Compound & Symmetry & Case & Method & Remark & Result \\
\hline
orthorhombic Ga1 Pt1 Sc1 & Pnma & Ti-on-Sc substitution, 1 out of 8 & GGA-PBEsol & - & average DOS within approximately ±0.4 eV of the Fermi level 0.514 states/eV per atom \\
NbMn8Ru3 & P3m1 & neutral Ru-on-Mn antisite (site 2 of 4), 36-atom cell & GGA-PBEsol & - & average DOS within approximately ±0.4 eV of the Fermi level 1.132 states/eV per atom \\
Ga2 Ni2 Sr1 & - & (101) thin film, ≈12-Å-thick layer with the outermost Ga substituted by In, indices in the ordered crystal's lattice basis & GGA-PBEsol & - & work function φ 4.03 eV \\
tetragonal Hf4 Mo1 Pd1 & P4/mmm & - & OFR2 & - & average DOS within approximately ±0.4 eV of the Fermi level 1.197 states/eV per atom \\
orthorhombic ordered Sn0.3Ge0.7 & Imm2 & neutral Sn monovacancy (site 3 of 3), tin-rich, 30 atoms/cell & HSE & doubtful: it includes the strain energy of another functional's geometry & defect formation energy 3.08 eV \\
Cu2Al2STe3 & C2 & - & rMS-RPBEl & - & conduction-band effective mass 0.20 m_0 \\
triclinic Ge3 O14 Sc4 Si1 & P1 & - & mBJ & - & computed bandgap 5.74 eV \\
tetragonal Hg3 S4 Sn1 & I-42m & (100) slab, 6.0-Å-thick slab & HSE & - & EA 3.80 eV \\